{"formula": "R-3m HgIn(01-12) on R-3c Ba3W2O9(01-12)", "xc": "r2SCAN+rVV10", "minimum atom–atom distance between film and substrate [Å]": 2.45, "interface dipole potential step ΔV [eV]": 0.73}